At the transition-state theory on HSE06-D3(BJ)//r²SCAN+rVV10 level, the reaction O-H* + HfCl4 → O-HfCl3* + HCl at a full inhibitor layer of butylphosphonic acid (bound by BuPO3H2 + OH* → PC4H10O3* + H2O; 3.4 per nm²), less one molecule per cell, on amorphous SiO2 surface with an OH density of 4.1 nm⁻² (10 Pa gas pressure, 1.45 nm² cell) (remark: not checked against measurements; one patch of a glass that a learned potential made; the slab has a lower form; with estimated vibrations) shows a log10 of the net rate per site in s⁻¹ at 150 °C, ignoring competing reactions of -1.4, a log10 of the net rate per site in s⁻¹ at 250 °C, ignoring competing reactions of 1.4 and a log10 of the net rate per site in s⁻¹ at 350 °C, ignoring competing reactions of 3.2.
According to transition-state theory on rev-vdW-DF2//r²SCAN+rVV10, the reaction [C6H4N3]* + HfCl4 → Cl* + [C6H4N3]HfCl3 at a full inhibitor layer of benzotriazole (bound by benzotriazole + NH2* → C6H4N3* + NH3; 3.4 per nm²) on a-Si3N4 with an areal density of 4.3 per nm² for NH2 and 4.3 per nm² for NH (10 Pa gas pressure, 1.16 nm² cell) (remark: not checked against measurements; its edge-sharing tetrahedra may be unusually reactive; one patch of a glass that a learned potential made; the slab has a lower form; with estimated vibrations) has a log10 of the net rate per site in s⁻¹ at 150 °C, ignoring competing reactions of -18.4, a log10 of the net rate per site in s⁻¹ at 250 °C, ignoring competing reactions of -15.3 and a log10 of the net rate per site in s⁻¹ at 350 °C, ignoring competing reactions of -13.1.
At the transition-state theory on optB88-vdW//r²SCAN+rVV10 level, the reaction HfCl4 → HfCl3* + Cl* at a full inhibitor layer of methanesulfonic acid (bound by MeSO3H → CH3SO3* + ½ H2; 5.7 per nm²), less one molecule per cell, on bare (0001) face of ruthenium (10 Pa gas pressure, 1.57 nm² cell) (remark: not checked against measurements; a lower path may exist; a product has no bond to the surface, and might desorb; from a constrained structure, not a true saddle; includes a rearrangement of the surface; the inhibitors move aside, over an unknown barrier; the product can fall back, so it assumes a further step that takes 1 s; the top may be a constrained point on the way into the layer; with estimated vibrations) shows a log10 of the net rate per site in s⁻¹ at 150 °C, ignoring competing reactions of -4.1, a log10 of the net rate per site in s⁻¹ at 250 °C, ignoring competing reactions of -3.1 and a log10 of the net rate per site in s⁻¹ at 350 °C, ignoring competing reactions of -2.9.
According to transition-state theory on optB88-vdW//r²SCAN+rVV10, the reaction HfCl4 → HfCl3* + Cl* at a full inhibitor layer of C6H6 (bound by C6H6 → C6H5* + ½ H2; 2.7 per nm²), less one molecule per cell, on bare (110) face of tungsten (10 Pa gas pressure, 1.48 nm² cell) (remark: not checked against measurements; from a constrained structure, not a true saddle; the product can fall back, so it assumes a further step that takes 1 s; with estimated vibrations) has a log10 of the net rate per site in s⁻¹ at 150 °C, ignoring competing reactions of -0.4, a log10 of the net rate per site in s⁻¹ at 250 °C, ignoring competing reactions of -0.2 and a log10 of the net rate per site in s⁻¹ at 350 °C, ignoring competing reactions of -0.1.
At the transition-state theory on r²SCAN+rVV10 level, the reaction C4H4N* + H* → pyrrole at a full inhibitor layer of pyrrole (bound by pyrrole + OH* → C4H4N* + H2O; 3.3 per nm²) on amorphous HfO2 surface with an OH density of 6.7 nm⁻² (supercell area of 1.19 nm²) (remark: this method missed its lab check on layers' densities and losses; one patch of a glass that a learned potential made; the loss may only thin the layer) shows a log10 of the net rate per site in s⁻¹ at 150 °C, ignoring competing reactions of 5.3, a log10 of the net rate per site in s⁻¹ at 250 °C, ignoring competing reactions of 7.4, a log10 of the net rate per site in s⁻¹ at 350 °C, ignoring competing reactions of 8.7 and a log10 of the net rate per site in s⁻¹ at 450 °C, ignoring competing reactions of 9.4.
According to transition-state theory on ωB97M-V//r²SCAN+rVV10, the reaction [C6H6N]* + W(CO)6 → [C6H6N]W(CO)5* + CO at a full inhibitor layer of aniline (bound by aniline + OH* → C6H6N* + H2O; 4.5 per nm²) on amorphous Al2O3 surface with an OH density of 7.2 nm⁻² (10 Pa gas pressure, 1.11 nm² cell) (remark: not checked against measurements; a structure isn't fully relaxed; from a constrained structure, not a true saddle; one patch of a glass that a learned potential made; the final products' energy is unknown; the slab has a lower form; with estimated vibrations) has a log10 of the net rate per site in s⁻¹ at 150 °C, ignoring competing reactions of -54.8, a log10 of the net rate per site in s⁻¹ at 250 °C, ignoring competing reactions of -44.5 and a log10 of the net rate per site in s⁻¹ at 350 °C, ignoring competing reactions of -37.4.